r2SCAN-D4//ωB97X-D3(BJ) gives the gas-phase dissociative electron attachment e⁻ + SiF(NMe2)2 → SiF(NMe2) + NMe2⁻ (remark: not checked against measurements) a thermochemical threshold energy at 0 K of 1.53 eV.

binary-encounter-Bethe (BEB) theory on Hartree-Fock orbitals with an ωB97M-V threshold predicts that gaseous GeF3 (name: trifluorogermyl radical) (remark: not checked against measurements) has a total electron-impact ionization cross section at 100 eV of 5.22 Å², a total electron-impact ionization cross section at 200 eV of 4.80 Å², a total electron-impact ionization cross section at 500 eV of 3.18 Å² and a total electron-impact ionization cross section at 1000 eV of 2.02 Å².

optB88-vdW//rev-vdW-DF2 predicts that CH2CHC* dissociation into CHCHC* + H* on ScSi(010) (Sc/Si termination, c < a < b setting) (remark: the same calculation in rev-vdW-DF2 missed its lab check) has an activation barrier from the adsorbed reactant of 0.85 eV.

HSE06 on r2SCAN+rVV10 geometries predicts that polar orthorhombic (Pca21) Hf0.5Zr0.5O2 with Mg on 3.12% of the cation sites and compensating vacancies on 1.56% of the O sites ((111) film at +2% biaxial strain, one quasi-random Zr16Hf15MgO63 cell, uniform polarization reversal with oxygen crossing the cation planes, through Pbcm) (remark: not checked against measurements) has a switching barrier of 179.2 meV per formula unit.

RPBE//rev-vdW-DF2 gives HCN adsorbed on Al/Co-terminated CoAl(110) (remark: the same calculation in rev-vdW-DF2 missed its lab check on binding energies) a harmonic free energy of adsorption at 10 Pa (200 °C) of -0.21 eV, a harmonic free energy of adsorption at 10 Pa (300 °C) of 0.05 eV and a harmonic free energy of adsorption at 10 Pa (400 °C) of 0.30 eV.

HSE06 at r2SCAN's lattice gives C(i) in β-N4Si3 (#176) (charge +1, C1 symmetry, local vibrational mode: the 2nd highest of 2, mostly of atoms other than the defect's C, in a phonon gap) (remark: its lab check passed, but had no case like this; may lie within the host's longitudinal optical band) a harmonic wavenumber of 773 cm-1.

RPBE gives bcc Mo Σ3 (111)[1-10] symmetric tilt grain boundary containing Al solute (1 solute atom per 0.69 nm²) (remark: the same calculation in r2SCAN missed its lab check) a segregation energy from a substitutional site in bulk Mo (negative if bound) (most stable site) of -0.19 eV.

harmonic transition-state theory on r2SCAN+rVV10//rev-vdW-DF2 predicts that the reaction SiCl3OH* → SiCl3* + OH* on Si-terminated Mo5Si3(110) (remark: the same calculation in rev-vdW-DF2 missed its lab check on barriers; the saddle is mainly another motion than the bond's breaking) has a log10 of the forward rate constant in s⁻¹ (200 °C) of 4.2, a log10 of the forward rate constant in s⁻¹ (300 °C) of 5.6, a log10 of the forward rate constant in s⁻¹ (400 °C) of 6.5, a log10 of the backward rate constant in s⁻¹ (300 °C, per site at unit coverages) of 0.4 and a log10 of the reaction probability per collision from the gas (300 °C) of -7.2.

transition-state theory on r2SCAN+rVV10 predicts that the etch step (*Si)Si(OH)3 + HF(g) → *SiH + SiF(OH)3(g) (HF breaking the last Si-Si back bond; once the site has reacted with 2 H2O) on H-terminated Si(100)-(2×1), one H per dimer atom (simulation cell with a 1.18 nm² cross-section parallel to the surface) (remark: this method missed its lab check on barriers) has a log10 of the rate of crossing the barrier in s⁻¹ (from the gas at 1 Torr, per free site, 25 °C) of -12.3, a log10 of the rate of crossing the barrier in s⁻¹ (from the gas at 1 Torr, per free site, 250 °C) of -5.9, a log10 of the rate of crossing the barrier in s⁻¹ (from the gas at 1 Torr, per free site, 600 °C) of -2.3, a log10 of the rate constant of crossing the barrier in s⁻¹ (from the adsorbed state, 25 °C) of -9.8, a log10 of the rate constant of crossing the barrier in s⁻¹ (from the adsorbed state, 250 °C) of -0.2 and a log10 of the rate constant of crossing the barrier in s⁻¹ (from the adsorbed state, 600 °C) of 5.0.

r2SCAN+rVV10 gives Br-substituted GaN(0001) (1.0 OH replaced per nm², top Ga initially 75% OH-capped and 25% H2O-capped) (simulation cell with a 1.05 nm² cross-section parallel to the surface) (remark: the polar slab has an unscreened field; the starting surface has a lower form) a mean Bader charge before the modification (surface Ga bonded to 1 Br of the added atoms) of 1.74 e, a mean Bader charge after the modification (surface Ga bonded to 1 Br of the added atoms) of 1.60 e, a mean length of the intact back bonds to N before the modification (surface Ga bonded to 1 Br of the added atoms) of 1.950 Å and a mean length of the intact back bonds to N after the modification (surface Ga bonded to 1 Br of the added atoms) of 1.944 Å.

ωB97M-V/C-PCM//B3LYP-D4 predicts that the aqueous cleavage of the Si-O bond of Si(CH3)2(OH)-OSiH3 (a cluster model of a low-k organosilicate) by OH⁻ (3 further explicit waters, etchant at 1 mol/L, associative path) (remark: this method missed its lab check; the change with temperature is unreliable) has a log10 of the Eyring rate per bond in s⁻¹ (80 °C, 1 mol/L of etchant) of 2.8.

ωB97M-V//ωB97X-D3(BJ) gives the gas-phase dissociation TaCl2(OH)⁻ → TaCl(OH) + Cl⁻ (remark: not checked against measurements; a ground state's spin is unsure) a dissociation energy at 0 K of 2.36 eV.